[r2SCAN] amorphous InGaZnO4 (cooled at 270 K/ps), O atom (bonded to 1 In, 2 Ga and 1 Zn; 2.62 Å from the defect) at an O vacancy holding one H (charge +1; as H on metal; the missing O was bonded to 2 In and 1 Ga; nearest metals Ga at 1.9 Å, In at 2.3 Å, In at 2.6 Å, Zn at 2.8 Å and In at 3.1 Å) (remark: not checked against measurements; a learned potential made the glass; without the cell's charged background, about 0.2 eV higher per unit of positive charge; with the core hole its sign may differ): initial-state O 1s binding-energy shift (relative to its element's mean in the defect-free film) = 1.01 eV, initial-state O 1s binding-energy shift (relative to the same atom without the defect) = 0.35 eV